Computed values

crystal	space group	case	theory	remark	result	measured
hcp Mg	P6_3/mmc, no. 194	-	MEAM (force field)	-	bulk modulus 37 GPa	bulk modulus 35.4 GPa (hcp, polycrystal)
cubic InAu3	Fm-3m, no. 225	-	WC	-	density of states within about 0.2 eV of the Fermi level 0.283 states/eV per atom	-
orthorhombic In2Ga2AlAs5	Imm2, no. 44	-	DFT (PBEsol)	-	longest distance from As to its first shell of neighbours 2.612 Å	-
monoclinic Tl2ZnZrS4	C2/m, no. 12	-	MACE-MPA-0 (machine-learned potential)	without LO-TO splitting	highest zone-center phonon frequency 289 cm-1	-
trigonal InGaPSb	P3m1, no. 156	-	DFT (PBE)	without LO-TO splitting	highest zone-center phonon frequency 312 cm-1	-
hexagonal WS2	P6_3/mmc, no. 194	+1% biaxial strain in the (0001) plane	GW (G0W0 from LDA)	-	calculated band gap 1.33 eV	unstrained WS2 (2H, P63/mmc): band gap 1.3 eV (bulk)
LiGaGe-type LiZnSb	-	at 6 GPa	DFT (r2SCAN)	-	calculated smallest direct gap 0.834 eV	-
tetragonal CaPbHf2O6	P4/mmm, no. 123	-	DFT (PBEsol)	doubtful	hole mass (harmonic mean over directions) 1.814 m_e	-
hexagonal TlGaSSe	P-6m2, no. 187	+2% uniaxial strain along [1-100]	PET-OMAD-S+D3(BJ) (machine-learned potential)	-	volume 24.4 Å³/atom	-
hexagonal Pd2Na	P6_3/mmc, no. 194	-2.4% biaxial strain in the (0001) plane	DFT (PBE)	-	lattice constant a 5.246 Å; lattice constant c 17.85 Å; density 7.365 g/cm³; mean distance to the nearest neighbour 2.780 Å; shortest distance from Pd to its first shell of neighbours 2.603 Å; longest distance from Pd to its first shell of neighbours 2.718 Å	-
trigonal ordered ZnS0.5Se0.5	P3m1, no. 156	+3% uniaxial strain along [11-20]	DFT (PBEsol)	-	hole mass (harmonic mean over directions) 0.357 m_e; energy relative to the unstrained cell 4.562 meV/atom; uniaxial stress, positive in tension 2.427 GPa	-
hexagonal LuH2Cl	P6/mmm, no. 191	on the lattice of YH2Cl	DFT (PBEsol)	-	lowest optical phonon at the zone centre (negative if imaginary) 46.27 cm⁻¹	-
TlSe-type TlInTe2	-	+1% biaxial strain in the (110) plane	DFT-LDA	-	strain normal to the (110) plane -0.844 %	-
MoP	P63/mmc	+2% biaxial strain in the (0001) plane	DFT (PBEsol)	-	lowest optical phonon at the zone centre (negative if imaginary) 175.8 cm⁻¹	-
cubic Ac2ZnSn	Fm-3m, no. 225	+1% biaxial strain in the (001) plane	DFT (r2SCAN)	-	density 8.111 g/cm³; mean distance to the nearest neighbour 3.488 Å; shortest distance from Sn to its first shell of neighbours 3.488 Å; longest distance from Sn to its first shell of neighbours 3.488 Å; strain normal to the (001) plane -1.193 %	-
cubic LiLaHfTiO6	F-43m, no. 216	-	LAK	doubtful	hole mass (harmonic mean over directions) 1.450 m_e	-